Calculated properties

Compound; Theory; Result
film of RuO2(100) [P42/mnm] on LaRu2(110) [Fd-3m]; r2SCAN+rVV10; "ideal work of separation (W_sep) 4.04 J m⁻²; shortest interfacial contact distance 1.98 Å; CPD 3.06 eV"
film of CaS(100) [Fm-3m] on CaHI(001) [P4/nmm]; r2SCAN+rVV10; "ideal work of separation (W_sep) 0.351 J m⁻²; shortest interfacial contact distance 3.34 Å; potential step due to the interface dipole 0.331 eV"